{"formula": "amorphous form of Ga2O3", "case": "O atom (bonded to 3 Ga; 1.84 Å from the defect) at an O vacancy holding two H (charge +2; as one H on metal and a hydroxyl; the missing O was bonded to 3 Ga; nearest metals Ga at 1.9 Å, Ga at 2.3 Å, Ga at 2.5 Å, Ga at 2.7 Å and Ga at 2.9 Å)", "xc": "r2SCAN", "remark": "not checked against measurements; a learned potential made the glass; without the cell's charged background, about 0.2 eV higher per unit of positive charge; with the core hole its sign may differ", "ΔEB(O 1s, initial state) with respect to the pristine-film O average [eV]": 0.64, "initial-state O 1s core-level binding energy shift relative to the same atom in the defect-free structure [eV]": 0.35}
{"formula": "amorphous indium gallium zinc oxide with an atomic ratio of In:Ga:Zn = 2:3:1", "case": "O atom (bonded to 2 In and 2 Ga; 2.45 Å from the defect) at an O vacancy holding one H (charge -1; as H on metal; the missing O was bonded to 2 In and 2 Ga; nearest metals Ga at 1.8 Å, In at 2.4 Å, Ga at 2.5 Å, In at 3.1 Å and In at 3.3 Å)", "xc": "r2SCAN", "remark": "not checked against measurements; a learned potential made the glass; it may ionize in a larger cell; metals trap two of the electrons, and in HSE06 such forms are almost never as stable as charge +1; without the cell's charged background, about 0.2 eV higher per unit of positive charge; with the core hole its sign may differ", "ΔEB(O 1s, initial state) with respect to the pristine-film O average [eV]": 0.20, "initial-state O 1s core-level binding energy shift relative to the same atom in the defect-free structure [eV]": 0.66}
{"formula": "amorphous indium gallium zinc oxide with an atomic ratio of In:Ga:Zn = 2:1:1", "case": "O atom (bonded to 2 In, 1 Ga and 1 Zn; 2.86 Å from the defect) at an O vacancy (charge 0; the missing O was bonded to 1 In and 2 Ga; nearest metals Ga at 1.1 Å, Ga at 1.7 Å, In at 2.6 Å, In at 3.0 Å and Zn at 3.3 Å)", "xc": "r2SCAN", "remark": "not checked against measurements; a learned potential made the glass; with the core hole its sign may differ", "ΔEB(O 1s, initial state) with respect to the pristine-film O average [eV]": 0.38, "initial-state O 1s core-level binding energy shift relative to the same atom in the defect-free structure [eV]": -0.12}
{"formula": "amorphous In-Ga-Zn oxide (In:Ga:Zn = 1:3:2)", "case": "O atom (bonded to 3 Ga; 2.77 Å from the defect) at interstitial H (charge -1; as H on metal; nearest metals Ga at 1.8 Å, In at 1.9 Å, Ga at 3.1 Å, Ga at 3.3 Å and Ga at 3.3 Å)", "xc": "r2SCAN", "remark": "not checked against measurements; a learned potential made the glass; usually not the lowest form at this charge; includes a lasting rearrangement of the glass; without the cell's charged background, about 0.2 eV higher per unit of positive charge; with the core hole its sign may differ", "ΔEB(O 1s, initial state) with respect to the pristine-film O average [eV]": 0.94, "initial-state O 1s core-level binding energy shift relative to the same atom in the defect-free structure [eV]": -0.06}
{"formula": "amorphous In-Zn-O with In:Zn = 1:5", "case": "O atom (bonded to 1 In and 2 Zn; 2.81 Å from the defect) at an O vacancy (charge 0; the missing O was bonded to 1 In and 3 Zn; nearest metals Zn at 1.7 Å, Zn at 1.7 Å, Zn at 1.7 Å, In at 2.5 Å and In at 3.4 Å)", "xc": "r2SCAN", "remark": "not checked against measurements; a learned potential made the glass; with the core hole its sign may differ", "ΔEB(O 1s, initial state) with respect to the pristine-film O average [eV]": -0.27, "initial-state O 1s core-level binding energy shift relative to the same atom in the defect-free structure [eV]": -0.03}
{"formula": "amorphous indium gallium zinc oxide with an atomic ratio of In:Ga:Zn = 2:1:3", "case": "O atom (bonded to 3 In and 1 Zn; 2.96 Å from the defect) at an O vacancy holding one H (charge -1; as H on metal; the missing O was bonded to 2 In and 2 Zn; nearest metals Zn at 1.5 Å, In at 1.7 Å, Zn at 2.1 Å, In at 2.5 Å and In at 3.5 Å)", "xc": "r2SCAN", "remark": "not checked against measurements; a learned potential made the glass; it may ionize in a larger cell; metals trap two of the electrons, and in HSE06 such forms are almost never as stable as charge +1; without the cell's charged background, about 0.2 eV higher per unit of positive charge; with the core hole its sign may differ", "ΔEB(O 1s, initial state) with respect to the pristine-film O average [eV]": -0.41, "initial-state O 1s core-level binding energy shift relative to the same atom in the defect-free structure [eV]": -0.05}
{"formula": "amorphous indium gallium zinc oxide with an atomic ratio of In:Ga:Zn = 3:1:1", "case": "O atom (bonded to 2 In, 1 Ga and 1 Zn; 2.96 Å from the defect) at an O vacancy with one H 3.9 Å away (charge -1; as H on metal; the missing O was bonded to 2 In and 1 Zn; the metals nearest to the vacant site are Ga at 1.1 Å, Zn at 1.8 Å, Zn at 2.0 Å, In at 3.3 Å and Zn at 3.4 Å)", "xc": "r2SCAN", "remark": "not checked against measurements; a learned potential made the glass; it may ionize in a larger cell; metals trap two of the electrons, and in HSE06 such forms are almost never as stable as charge +1; without the cell's charged background, about 0.2 eV higher per unit of positive charge; with the core hole its sign may differ", "ΔEB(O 1s, initial state) with respect to the pristine-film O average [eV]": 0.21, "initial-state O 1s core-level binding energy shift relative to the same atom in the defect-free structure [eV]": -0.09}
{"formula": "amorphous In-Ga-O with In:Ga = 1:2", "case": "O atom (bonded to 1 In and 2 Ga; 2.99 Å from the defect) at interstitial H (charge -1; as a hydroxyl; nearest metals Ga at 2.3 Å, Ga at 2.5 Å, In at 2.5 Å, Ga at 2.9 Å and In at 3.0 Å)", "xc": "r2SCAN", "remark": "not checked against measurements; a learned potential made the glass; metals trap two of the electrons, and in HSE06 such forms are almost never as stable as charge +1; includes a lasting rearrangement of the glass; without the cell's charged background, about 0.2 eV higher per unit of positive charge; with the core hole its sign may differ", "ΔEB(O 1s, initial state) with respect to the pristine-film O average [eV]": 0.34, "initial-state O 1s core-level binding energy shift relative to the same atom in the defect-free structure [eV]": -0.10}
{"formula": "amorphous In-Zn-O with In:Zn = 5:1", "case": "O atom (bonded to 3 In and 1 Zn; 3.12 Å from the defect) at interstitial H (charge -1; as a hydroxyl; nearest metals Zn at 2.5 Å, Zn at 2.6 Å, In at 2.7 Å, In at 2.7 Å and In at 2.8 Å)", "xc": "r2SCAN", "remark": "not checked against measurements; a learned potential made the glass; it may ionize in a larger cell; metals trap two of the electrons, and in HSE06 such forms are almost never as stable as charge +1; without the cell's charged background, about 0.2 eV higher per unit of positive charge; with the core hole its sign may differ", "ΔEB(O 1s, initial state) with respect to the pristine-film O average [eV]": 0.00, "initial-state O 1s core-level binding energy shift relative to the same atom in the defect-free structure [eV]": -0.03}
{"formula": "amorphous InGaZnO4 quenched at 3 K/ps", "case": "O atom (bonded to 1 Ga and 2 Zn; to 2 Ga and 2 Zn without the defect; 3.71 Å from the defect) at an O vacancy holding two H (charge +2; as one H on metal and a hydroxyl; the missing O was bonded to 2 In and 2 Zn; nearest metals In at 2.1 Å, In at 2.1 Å, Zn at 2.2 Å, Zn at 2.5 Å and Ga at 3.4 Å)", "xc": "r2SCAN", "remark": "not checked against measurements; a learned potential made the glass; without the cell's charged background, about 0.2 eV higher per unit of positive charge; with the core hole its sign may differ", "ΔEB(O 1s, initial state) with respect to the pristine-film O average [eV]": 0.31, "initial-state O 1s core-level binding energy shift relative to the same atom in the defect-free structure [eV]": 0.28}
{"formula": "amorphous In-Ga-O with In:Ga = 3:1", "case": "O atom (bonded to 1 In and 3 Ga; to 1 In and 2 Ga without the defect; 2.56 Å from the defect) at an O vacancy holding one H (charge -1; as H on metal; the missing O was bonded to 3 In and 1 Ga; nearest metals Ga at 1.7 Å, In at 1.9 Å, In at 2.4 Å, In at 2.5 Å and In at 3.6 Å)", "xc": "r2SCAN", "remark": "not checked against measurements; a learned potential made the glass; it may ionize in a larger cell; metals trap two of the electrons, and in HSE06 such forms are almost never as stable as charge +1; without the cell's charged background, about 0.2 eV higher per unit of positive charge; with the core hole its sign may differ", "ΔEB(O 1s, initial state) with respect to the pristine-film O average [eV]": -0.32, "initial-state O 1s core-level binding energy shift relative to the same atom in the defect-free structure [eV]": -0.19}
{"formula": "amorphous In-Ga-Zn oxide (In:Ga:Zn = 5:1:6)", "case": "O atom (bonded to 3 In; 2.82 Å from the defect) at an O vacancy holding one H (charge -1; as H on metal; the missing O was bonded to 2 In and 2 Zn; nearest metals Zn at 1.8 Å, In at 1.9 Å, In at 1.9 Å, Zn at 2.5 Å and Zn at 3.1 Å)", "xc": "r2SCAN", "remark": "not checked against measurements; a learned potential made the glass; the structure isn't a minimum in HSE06; metals trap two of the electrons, and in HSE06 such forms are almost never as stable as charge +1; without the cell's charged background, about 0.2 eV higher per unit of positive charge; with the core hole its sign may differ", "ΔEB(O 1s, initial state) with respect to the pristine-film O average [eV]": -0.34, "initial-state O 1s core-level binding energy shift relative to the same atom in the defect-free structure [eV]": -0.11}
{"formula": "amorphous In-Ga oxide (In:Ga = 1:1)", "case": "interstitial H (charge -1; with two electrons trapped on metals)", "xc": "r2SCAN", "remark": "not checked against measurements; a learned potential made the glass; without the cell's charged background, about 0.2 eV higher per unit of positive charge; with the core hole its sign may differ; some sites may ionize in a larger cell; some sites aren't minima in HSE06; most sites include a lasting rearrangement of the glass; most sites are probably less stable than at charge +1", "initial-state O 1s binding energy shift (averaged over non-hydroxyl O within 4 Å of the defect, relative to the same atoms in the defect-free structure, mean of 32 sites) [eV]": -0.06, "lowest of 32 per-site averages of the initial-state O 1s XPS binding energy shift for non-hydroxyl oxygen within 4 Å of the defect, with respect to the same atoms in its absence [eV]": -0.29, "initial-state chemical shift of the O 1s binding energy (average for O up to 4 Å from the defect, OH groups excluded, relative to their own defect-free values, upper end of the range over 32 sites) [eV]": 0.27}
{"formula": "amorphous Ga-Zn oxide (Ga:Zn = 1:5)", "case": "O atom (neighbours Zn at 1.94 Å (which has 4 O), Zn at 1.97 Å (4 O), Zn at 1.98 Å (4 O), Zn at 2.05 Å (3 O); 2.85 Å from the defect) at an O vacancy (charge 0; the missing O was bonded to 4 Zn; nearest metals Zn at 1.3 Å, Zn at 1.7 Å, Zn at 1.8 Å, Zn at 2.9 Å and Zn at 3.5 Å)", "xc": "r2SCAN", "remark": "not checked against measurements; a learned potential made the glass; with the core hole its sign may differ", "ΔEB(O 1s, initial state) with respect to the pristine-film O average [eV]": -0.33, "initial-state O 1s core-level binding energy shift relative to the same atom in the defect-free structure [eV]": -0.39}
{"formula": "amorphous indium gallium zinc oxide with an atomic ratio of In:Ga:Zn = 1:1:2", "case": "O atom (bonded to 2 In and 1 Ga; 3.67 Å from the defect) at interstitial H (charge -1; as a hydroxyl; nearest metals Zn at 2.4 Å, In at 2.6 Å, In at 2.7 Å, Ga at 2.9 Å and Zn at 2.9 Å)", "xc": "r2SCAN", "remark": "not checked against measurements; a learned potential made the glass; it may ionize in a larger cell; metals trap two of the electrons, and in HSE06 such forms are almost never as stable as charge +1; includes a lasting rearrangement of the glass; without the cell's charged background, about 0.2 eV higher per unit of positive charge; with the core hole its sign may differ", "ΔEB(O 1s, initial state) with respect to the pristine-film O average [eV]": 0.19, "initial-state O 1s core-level binding energy shift relative to the same atom in the defect-free structure [eV]": 0.18}
{"formula": "amorphous indium gallium zinc oxide with an atomic ratio of In:Ga:Zn = 1:4:1", "case": "O atom (bonded to 1 In, 1 Ga and 1 Zn; 2.64 Å from the defect) at interstitial H (charge -1; as H on metal; nearest metals Ga at 1.6 Å, Ga at 1.8 Å, Zn at 2.8 Å, Ga at 3.1 Å and In at 3.2 Å)", "xc": "r2SCAN", "remark": "not checked against measurements; a learned potential made the glass; usually not the lowest form at this charge; without the cell's charged background, about 0.2 eV higher per unit of positive charge; with the core hole its sign may differ", "ΔEB(O 1s, initial state) with respect to the pristine-film O average [eV]": -0.84, "initial-state O 1s core-level binding energy shift relative to the same atom in the defect-free structure [eV]": 0.02}